Pd₆AgAs (space group C2/m); DFT-r2SCAN; number of electrons in occupied 4p states per As atom 3.3; As 4p-band center vs. E_F (occupied states) -5.13 eV
Ba₃Pd₄Sb₄ (space group Pmmm); r2SCAN+rVV10; number of electrons in occupied 5p states per Sb atom 3.9; Sb 5p-band center vs. E_F (occupied states) -2.72 eV
Ca₂Au₅Sn (space group I4mm); DFT-r2SCAN; number of electrons in occupied 5d states per Au atom 9.8; Au 5d-band center vs. E_F (occupied states) -4.67 eV; number of electrons in occupied 5s states per Sn atom 1.7; Sn 5s-band center vs. E_F (occupied states) -7.45 eV; number of electrons in occupied 5p states per Sn atom 3.1; Sn 5p-band center vs. E_F (occupied states) -3.45 eV
2H-CuGaO₂ (space group P6₃/mmc); DFT-r2SCAN; number of electrons in occupied 3d states per Cu atom 9.6; band center ε_3d − E_VBM of occupied Cu states -1.56 eV; number of electrons in occupied 4s states per Ga atom 0.5; band center ε_4s − E_VBM of occupied Ga states -7.69 eV; number of electrons in occupied 4p states per Ga atom 0.7; band center ε_4p − E_VBM of occupied Ga states -5.65 eV
ordered Ba₂Mg₀.₅Zn₀.₅ (space group P4/mmm); DFT-r2SCAN; number of electrons in occupied 5p states per Ba atom 6.0; Ba 5p-band center vs. E_F (occupied states) -14.47 eV; number of electrons in occupied 3d states per Zn atom 10; Zn 3d-band center vs. E_F (occupied states) -7.10 eV
SrHf2S4 (space group Cmcm); DFT-r2SCAN; number of electrons in occupied 5d states per Hf atom 2.9; number of electrons in occupied 3p states per S atom 4.8; S 3p-band center vs. E_F (occupied states) -4.93 eV
Pd₆CuAl₅ (space group Immm); DFT-r2SCAN; number of electrons in occupied 4d states per Pd atom 9.4; Pd 4d-band center vs. E_F (occupied states) -3.97 eV; number of electrons in occupied 3d states per Cu atom 9.8; Cu 3d-band center vs. E_F (occupied states) -2.52 eV; number of electrons in occupied 3p states per Al atom 2.2; Al 3p-band center vs. E_F (occupied states) -4.24 eV
Ca3Ni2Sn2 (space group Pbcm); DFT-r2SCAN; number of electrons in occupied 3d states per Ni atom 9.0; Ni 3d-band center vs. E_F (occupied states) -1.58 eV; number of electrons in occupied 5s states per Sn atom 1.6; Sn 5s-band center vs. E_F (occupied states) -7.58 eV; number of electrons in occupied 5p states per Sn atom 3.9; Sn 5p-band center vs. E_F (occupied states) -2.25 eV
Am3TaO7 (space group Cmcm); DFT-r2SCAN; number of electrons in occupied 2p states per O atom 4.8; band center ε_2p − E_VBM of occupied O states -4.62 eV
Sc₆C₂PSe₃ (space group C2/m); DFT-r2SCAN; number of electrons in occupied 3d states per Sc atom 1.8; Sc 3d-band center vs. E_F (occupied states) -3.24 eV; number of electrons in occupied 2p states per C atom 3.6; C 2p-band center vs. E_F (occupied states) -2.32 eV; number of electrons in occupied 3p states per P atom 4.1; P 3p-band center vs. E_F (occupied states) -3.30 eV
Ag₃CuSb₃Se₈ (space group R3̄m); DFT-r2SCAN; number of electrons in occupied 4d states per Ag atom 9.8; Ag 4d-band center vs. E_F (occupied states) -4.12 eV; number of electrons in occupied 3d states per Cu atom 9.5; Cu 3d-band center vs. E_F (occupied states) -2.78 eV; number of electrons in occupied 5s states per Sb atom 1.9; Sb 5s-band center vs. E_F (occupied states) -8.96 eV
PrRu4P12 (space group Im-3); DFT-r2SCAN; number of electrons in occupied 5d states per Pr atom 2.1; Pr 5d-band center vs. E_F (occupied states) -3.99 eV; number of electrons in occupied 4d states per Ru atom 7.4; Ru 4d-band center vs. E_F (occupied states) -2.45 eV; number of electrons in occupied 3p states per P atom 3.4; P 3p-band center vs. E_F (occupied states) -3.94 eV
La₅Ir₂ (space group C2/c); DFT-r2SCAN; number of electrons in occupied 5d states per La atom 2.2; La 5d-band center vs. E_F (occupied states) -1.78 eV; number of electrons in occupied 4f states per La atom 0.2; La 4f-band center vs. E_F (occupied states) -1.88 eV; number of electrons in occupied 5d states per Ir atom 7.9; Ir 5d-band center vs. E_F (occupied states) -2.72 eV
Mn2FeCuN (space group P4/mmm); DFT-r2SCAN; number of electrons in occupied 2p states per N atom 4.4; N 2p-band center vs. E_F (occupied states) -6.41 eV
TiNbSnC (space group P-3m1); DFT-r2SCAN; number of electrons in occupied 5p states per Sn atom 2.8; Sn 5p-band center vs. E_F (occupied states) -3.66 eV; number of electrons in occupied 2p states per C atom 3.3; C 2p-band center vs. E_F (occupied states) -4.20 eV
NaO₃ (space group Imm2); DFT-r2SCAN; number of electrons in occupied 2p states per O atom 4.0; band center ε_2p − E_VBM of occupied O states -3.85 eV